First-principles data

We ran PBE0-D3(BJ)//ωB97X-D3(BJ) on the gas-phase ion-pair formation e⁻ + SiH2(iPr) → SiH(iPr)⁺ + H⁻ + e⁻ (remark: not checked against measurements) and found that its thermochemical threshold energy at 0 K is 10.04 eV. We ran r2SCAN-D4//ωB97X-D3(BJ) on the gas-phase dissociative ionization e⁻ + Ir(acac)(C4H6) → Ir(C4H6)⁺ + acac + 2 e⁻ (acac: acetylacetonato, ligand: butadiene) (remark: not checked against measurements) and found that its thermochemical threshold energy at 0 K is 11.57 eV. We ran ωB97M-V//ωB97X-D3(BJ) on the gas-phase dissociative ionization e⁻ + Sc(SiMe3)Cl2 → ScCl2⁺ + SiMe3 + 2 e⁻ (remark: not checked against measurements) and found that its thermochemical threshold energy at 0 K is 9.44 eV. We ran CCSD(T)//ωB97X-D3(BJ) on the fragmentation of gaseous SnH₂(NH₂)₂ into SnH₂(NH₂) and NH₂⁻ upon electron capture (remark: not checked against measurements) and found that its thermochemical threshold energy at 0 K is 2.46 eV. When dissociative electron attachment to gas-phase SbHF yielding H⁻ and SbF is calculated with CCSD(T)//ωB97X-D3(BJ) (remark: not checked against measurements), the thermochemical threshold energy at 0 K is 1.80 eV. We ran CCSD(T)//ωB97X-D3(BJ) on the gas-phase dissociative electron attachment e⁻ + GeH2(NMe3) → GeH(NMe3)⁻ (as loosely held pieces) + H (remark: not checked against measurements) and found that its thermochemical threshold energy at 0 K is 2.83 eV. We ran CCSD(T)//ωB97X-D3(BJ) on dissociative electron attachment to gas-phase SO(OH)₂ yielding H⁻ and SO₂(OH) (parent molecule: sulfurous acid) (remark: not checked against measurements) and found that its thermochemical threshold energy at 0 K is 3.01 eV. We ran B2GP-PLYP-D3(BJ)//ωB97X-D3(BJ) on the dissociative (e,2e) reaction of gas-phase SiHF₂Br leading to neutral SiHF₂ and the Br⁺ ion (remark: not checked against measurements) and found that its thermochemical threshold energy at 0 K is 15.83 eV. When the gas-phase dissociative ionization e⁻ + NEt3 → CH3CH2N(CH2)CH2CH3⁺ + CH3 + 2 e⁻ (parent molecule: triethylamine) is calculated with CCSD(T)//ωB97X-D3(BJ), the thermochemical threshold energy at 0 K is 8.60 eV. We ran r2SCAN-D4//ωB97X-D3(BJ) on the gas-phase dissociative ionization e⁻ + tBuSH → StBu⁺ (rearranged) + H + 2 e⁻ (parent molecule: tert-butanethiol) (remark: not checked against measurements) and found that its thermochemical threshold energy at 0 K is 9.85 eV. We ran ωB97M-V//ωB97X-D3(BJ) on the gas-phase dissociative ionization e⁻ + AcOtBu → (CH3)3COC(O)CH2⁺ (rearranged) + H + 2 e⁻ (parent molecule: tert-butyl acetate) and found that its thermochemical threshold energy at 0 K is 12.00 eV. We ran r2SCAN-D4//ωB97X-D3(BJ) on the gas-phase ion-pair formation e⁻ + Ge(dmamp)2 → Ge(dmamp)⁺ + dmamp⁻ + e⁻ (dmamp: 1-dimethylamino-2-methyl-2-propoxo) (remark: not checked against measurements) and found that its thermochemical threshold energy at 0 K is 7.29 eV. We ran ωB97M-V//ωB97X-D3(BJ) on the gas-phase dissociative electron attachment e⁻ + HfCl2(OMe)2 → HfCl2(OMe) + OCH3⁻ (remark: not checked against measurements) and found that its thermochemical threshold energy at 0 K is 3.77 eV. We ran PBE0-D3(BJ)//ωB97X-D3(BJ) on the dissociative (e,2e) reaction of gas-phase SnF₂(NH₂)₂ leading to neutral SnF(NH₂)₂ and the F⁺ ion (remark: not checked against measurements) and found that its thermochemical threshold energy at 0 K is 22.12 eV. We ran ωB97M-V//ωB97X-D3(BJ) on the gas-phase dissociative electron attachment e⁻ + Ti(iPr)Cl3 → TiCl3 + iPr⁻ (remark: not checked against measurements) and found that its thermochemical threshold energy at 0 K is 2.17 eV. When the gas-phase dissociative electron attachment e⁻ + ScFCl2 → ScFCl + Cl⁻ is calculated with CCSD(T)//ωB97X-D3(BJ) (remark: not checked against measurements), the thermochemical threshold energy at 0 K is 1.81 eV. When the gas-phase dissociative electron attachment e⁻ + GeMe → Ge⁻ + CH3 is calculated with ωB97M-V//ωB97X-D3(BJ) (remark: not checked against measurements), the thermochemical threshold energy at 0 K is 1.45 eV. We ran ωB97M-V//ωB97X-D3(BJ) on the gas-phase dissociative ionization e⁻ + SeS → Se⁺ + S + 2 e⁻ (remark: not checked against measurements) and found that its thermochemical threshold energy at 0 K is 13.47 eV. We ran CCSD(T)//ωB97X-D3(BJ) on the reaction SiCl(NH₂)(g) + e⁻ → SiCl⁺(g) + NH₂⁻(g) + e⁻ (remark: not checked against measurements) and found that its thermochemical threshold energy at 0 K is 11.07 eV. We ran ωB97M-V//ωB97X-D3(BJ) on the SiH₂I⁺ + Cl + 2e⁻ channel in electron ionization of gaseous SiH₂ClI (remark: not checked against measurements) and found that its thermochemical threshold energy at 0 K is 12.21 eV. When the gas-phase dissociative ionization e⁻ + HfH3(SH) → HfH2(SH) + H⁺ + 2 e⁻ is calculated with CCSD(T)//ωB97X-D3(BJ) (remark: not checked against measurements), the thermochemical threshold energy at 0 K is 16.95 eV. We ran ωB97M-V//ωB97X-D3(BJ) on dissociative electron attachment to gas-phase LaCl₃(NH₃) yielding Cl⁻ and LaCl₂(NH₃) (remark: not checked against measurements) and found that its thermochemical threshold energy at 0 K is 2.08 eV. We ran B2GP-PLYP-D3(BJ)//ωB97X-D3(BJ) on the gas-phase dissociative ionization e⁻ + H2CN → CH2 + N⁺ + 2 e⁻ (parent molecule: methaniminyl radical) (remark: not checked against measurements) and found that its thermochemical threshold energy at 0 K is 20.80 eV. When the gas-phase dissociative ionization e⁻ + SiH3(StBu) → SiH3 + StBu⁺ (rearranged) + 2 e⁻ is calculated with PBE0-D3(BJ)//ωB97X-D3(BJ) (remark: not checked against measurements), the thermochemical threshold energy at 0 K is 9.81 eV. When the gas-phase ion-pair formation e⁻ + TiCl3(NH2) → TiCl2(NH2)⁺ + Cl⁻ + e⁻ is calculated with ωB97M-V//ωB97X-D3(BJ) (remark: not checked against measurements), the thermochemical threshold energy at 0 K is 8.47 eV. When the gas-phase dissociative ionization e⁻ + IrCp(CO)(OH2) → IrCp(CO) + H2O⁺ + 2 e⁻ is calculated with ωB97M-V//ωB97X-D3(BJ) (remark: not checked against measurements; a ground state's spin is unsure), the thermochemical threshold energy at 0 K is 13.32 eV. We ran PBE0-D3(BJ)//ωB97X-D3(BJ) on the gas-phase dissociative ionization e⁻ + CoMe2 → CoMe⁺ + CH3 + 2 e⁻ (remark: not checked against measurements) and found that its thermochemical threshold energy at 0 K is 9.58 eV. When the gas-phase dissociative electron attachment e⁻ + SnCl3(dmae) → SnCl2(dmae)⁻ + Cl (dmae: 2-dimethylaminoethoxo) is calculated with r2SCAN-D4//ωB97X-D3(BJ) (remark: not checked against measurements), the thermochemical threshold energy at 0 K is 0.62 eV. We ran B2GP-PLYP-D3(BJ)//ωB97X-D3(BJ) on dissociative electron attachment to gas-phase AsH₂Cl yielding H⁻ and AsHCl (remark: not checked against measurements) and found that its thermochemical threshold energy at 0 K is 2.34 eV. We ran PBE0-D3(BJ)//ωB97X-D3(BJ) on Sb(CF₃)Cl⁻ formation by electron attachment to gas-phase Sb(CF₃)Cl₂ with loss of a neutral chlorine atom (remark: not checked against measurements) and found that its thermochemical threshold energy at 0 K is 1.28 eV. We ran r2SCAN-D4//ωB97X-D3(BJ) on the gas-phase ion-pair formation e⁻ + GeMe(OH)3 → GeMe(OH)2⁺ + OH⁻ + e⁻ (remark: not checked against measurements) and found that its thermochemical threshold energy at 0 K is 9.77 eV. We ran B2GP-PLYP-D3(BJ)//ωB97X-D3(BJ) on the gas-phase dissociative electron attachment e⁻ + NiPr → iPr⁻ + N (parent molecule: isopropylnitrene) (remark: not checked against measurements) and found that its thermochemical threshold energy at 0 K is 3.35 eV.